## Ca8Pt (Fm-3m)
r²SCAN results
ρ: 2.407 g/cm³
mean distance to the closest neighbouring atom: 3.063 Å
unit-cell edge length a: 11.25 Å
avg. NN distance at the Pt site (6 neighbors): 2.802 Å

## Mo7Pt (P4/mmm)
GGA-PBEsol results
ρ: 11.70 g/cm³
mean distance to the closest neighbouring atom: 2.692 Å
unit-cell edge length a: 4.427 Å
cell length c: 6.275 Å
avg. 1NN shell distance (Mo site): 2.835 Å

## Na4TaNb3N8 (P-4)
r²SCAN results
ρ: 4.425 g/cm³
mean distance to the closest neighbouring atom: 2.074 Å
unit-cell edge length a: 5.329 Å
cell length c: 8.768 Å
avg. NN distance at the Na site (4 neighbors): 2.478 Å

## HfWSi2C4 (P3m1), P3m1 order with 10% unlike pairs
r²SCAN results
ρ: 7.869 g/cm³
mean distance to the closest neighbouring atom: 1.947 Å
unit-cell edge length a: 3.224 Å
cell length c: 21.88 Å

## Y2Au2ZnHg2 (P-1)
GGA-PBEsol results
ρ: 11.75 g/cm³
mean distance to the closest neighbouring atom: 2.809 Å

## Ti3VAl2N2 (P-6m2)
r²SCAN results
ρ: 4.526 g/cm³
mean distance to the closest neighbouring atom: 2.234 Å
unit-cell edge length a: 2.945 Å
cell length c: 27.01 Å

## Ba3SrNi2Sb2O12 (P-4m2)
r²SCAN results
ρ: 6.894 g/cm³
mean distance to the closest neighbouring atom: 2.145 Å
unit-cell edge length a: 5.640 Å
cell length c: 7.970 Å
avg. NN distance at the Sb site (6 neighbors): 2.007 Å

## MoIrCu2Al2 (Fmm2)
r²SCAN results
ρ: 9.402 g/cm³
mean distance to the closest neighbouring atom: 2.412 Å
unit-cell edge length a: 4.702 Å
cell length b: 9.106 Å
cell length c: 7.742 Å
avg. NN distance at the Mo site (13 neighbors): 2.801 Å

## C5H4As2O3Se2 (P-1), at 2 GPa
HSE06+D3 results
ρ: 3.142 g/cm³
mean distance to the closest neighbouring atom: 1.426 Å
avg. NN distance at the As site (2 neighbors): 1.512 Å

## Cu2MnSnS4 (Fmm2)
GGA-PBEsol results
ρ: 4.545 g/cm³
mean distance to the closest neighbouring atom: 2.304 Å
unit-cell edge length a: 7.652 Å
cell length b: 7.659 Å
cell length c: 10.70 Å
avg. NN distance at the Sn site (4 neighbors): 2.452 Å
experiment: Cu2MnSnS4 (tetragonal, I-42m): density 4.32 g/cm³ (X-ray density)

## Mn4FePtCo4 (P4mm)
r²SCAN results
ρ: 9.674 g/cm³
mean distance to the closest neighbouring atom: 2.493 Å
unit-cell edge length a: 2.861 Å
cell length c: 14.82 Å
avg. 1NN shell distance (Co site): 2.615 Å

## Y4AuZn (P4/mmm)
r²SCAN results
ρ: 6.361 g/cm³
mean distance to the closest neighbouring atom: 3.071 Å
unit-cell edge length a: 3.571 Å
cell length c: 12.65 Å
avg. NN distance at the Au site (8 neighbors): 3.085 Å

## Ni3Co4Ga (P4/mmm)
GGA-PBEsol results
ρ: 9.328 g/cm³
mean distance to the closest neighbouring atom: 2.442 Å
unit-cell edge length a: 3.454 Å
cell length c: 7.186 Å
avg. NN distance at the Ni site (8 neighbors): 2.460 Å

## YCu2GeP (I4mm)
r²SCAN results
ρ: 6.663 g/cm³
mean distance to the closest neighbouring atom: 2.507 Å
unit-cell edge length a: 3.974 Å
cell length c: 10.09 Å
avg. NN distance at the Cu site (4 neighbors): 2.390 Å

## Ta2Co3Si (P63/mmc)
r²SCAN results
ρ: 12.56 g/cm³
mean distance to the closest neighbouring atom: 2.461 Å
unit-cell edge length a: 4.804 Å
cell length c: 7.499 Å
avg. NN distance at the Ta site (16 neighbors): 2.804 Å

## Ta2MoS2Se4 (P3m1)
r2SCAN+D3(BJ) results
ρ: 7.269 g/cm³
mean distance to the closest neighbouring atom: 2.531 Å
unit-cell edge length a: 3.357 Å
cell length c: 19.61 Å
avg. NN distance at the Mo site (6 neighbors): 2.450 Å

## CoCu2Ni2 (I4mm)
GGA-PBEsol results
ρ: 9.393 g/cm³
mean distance to the closest neighbouring atom: 2.443 Å
unit-cell edge length a: 2.466 Å
cell length c: 17.64 Å
avg. NN distance at the Cu site (12 neighbors): 2.488 Å

## Rb4AuI2Cl (Cmmm)
HSE results
ρ: 3.656 g/cm³
mean distance to the closest neighbouring atom: 3.554 Å

## NbMo (C2/m)
r²SCAN results
ρ: 9.379 g/cm³
mean distance to the closest neighbouring atom: 2.758 Å
unit-cell edge length a: 9.695 Å
cell length b: 4.542 Å
cell length c: 5.529 Å
lattice parameter β (conventional cell): 124.5 deg

## PtPd3Ge2 (P-6m2)
r²SCAN results
ρ: 12.08 g/cm³
mean distance to the closest neighbouring atom: 2.590 Å
unit-cell edge length a: 4.271 Å
cell length c: 5.736 Å
avg. 1NN shell distance (Pd site): 2.824 Å

## infinite-layer YNiO2 (P4/mmm)
GGA-PBEsol results
ρ: 6.674 g/cm³
mean distance to the closest neighbouring atom: 2.037 Å
unit-cell edge length a: 3.799 Å
cell length c: 3.096 Å
avg. NN distance at the Y site (8 neighbors): 2.450 Å

## CaCdGe2As4 (P1)
r²SCAN results
ρ: 4.911 g/cm³
mean distance to the closest neighbouring atom: 2.494 Å
unit-cell edge length a: 6.463 Å
cell length b: 6.475 Å
cell length c: 15.19 Å
avg. NN distance at the Ca site (4 neighbors): 2.948 Å

## Ce2Co2TiGeH2 (P4mm)
GGA-PBEsol results
ρ: 7.502 g/cm³
mean distance to the closest neighbouring atom: 2.330 Å
unit-cell edge length a: 4.013 Å
cell length c: 7.155 Å
avg. NN distance at the Ti site (4 neighbors): 2.344 Å

## KLaZrSnO6 (P-421m)
r²SCAN results
ρ: 5.913 g/cm³
mean distance to the closest neighbouring atom: 2.177 Å
unit-cell edge length a: 5.723 Å
cell length c: 8.298 Å

## HfSiC2 (P63mc)
r²SCAN results
ρ: 7.303 g/cm³
mean distance to the closest neighbouring atom: 1.947 Å
unit-cell edge length a: 3.360 Å
cell length c: 10.73 Å
avg. NN distance at the Hf site (4 neighbors): 2.117 Å

## ScV2B6 (P6/mmm), P6/mmm order with 42% unlike pairs
r²SCAN results
ρ: 4.643 g/cm³
mean distance to the closest neighbouring atom: 1.944 Å
unit-cell edge length a: 5.222 Å
cell length c: 6.413 Å

## V2Cu3Pd3 (Fmmm)
r²SCAN results
ρ: 9.259 g/cm³
mean distance to the closest neighbouring atom: 2.656 Å
unit-cell edge length a: 7.272 Å
cell length b: 7.745 Å
cell length c: 7.792 Å
avg. NN distance at the Cu site (12 neighbors): 2.689 Å

## In5Al3N4Sb4 (R3m)
r²SCAN results
ρ: 5.905 g/cm³
mean distance to the closest neighbouring atom: 2.337 Å
unit-cell edge length a: 3.422 Å
cell length c: 99.66 Å
avg. NN distance at the N site (4 neighbors): 2.093 Å

## C4H7BrAtNS2 (Cc)
HSE results
ρ: 2.534 g/cm³
mean distance to the closest neighbouring atom: 1.401 Å
unit-cell edge length a: 17.01 Å
cell length b: 6.029 Å
cell length c: 13.50 Å
lattice parameter β (conventional cell): 126.8 deg

## Pb3Ni2S5 (Cmmm)
r2SCAN+rVV10 results
ρ: 7.073 g/cm³
mean distance to the closest neighbouring atom: 2.432 Å
unit-cell edge length a: 4.582 Å
cell length b: 23.80 Å
cell length c: 3.872 Å
avg. 1NN shell distance (S site): 2.259 Å

## Pd2NiSn (P4/nmm)
GGA-PBEsol results
ρ: 11.07 g/cm³
mean distance to the closest neighbouring atom: 2.660 Å
unit-cell edge length a: 4.011 Å
cell length c: 7.275 Å
avg. 1NN shell distance (Pd site): 2.804 Å

## La5Pb4 (C2/m)
r²SCAN results
ρ: 8.189 g/cm³
mean distance to the closest neighbouring atom: 3.267 Å
unit-cell edge length a: 12.20 Å
cell length b: 4.867 Å
cell length c: 11.35 Å
lattice parameter β (conventional cell): 113.6 deg